Computed values

At the PBEsol level, Li₂PNO₂ (Cmc2₁) (+1% biaxial strain in the (010) plane) (remark: without LO-TO splitting) shows a highest Γ-point phonon frequency of 1078 cm^-1.